tetragonal Rh-Fe-In compound Rh2FeIn in No. 123 by r²SCAN => volume 15 Å³ per atom
In2RuO6 in P212121 by r²SCAN => volume 12 Å³ per atom
hexagonal yttrium scandium oxide (YScO3) in No. 194 by r²SCAN => volume 14 Å³ per atom
trigonal potassium nickel iron oxide (K5Ni4Fe2O16) in No. 164 by r²SCAN => volume 15 Å³ per atom